{"formula": "CaC2-II", "sg": "C2/c", "xc": "DFT-PBEsol", "E − E(I4/mmm) [meV atom⁻¹]": -5.13}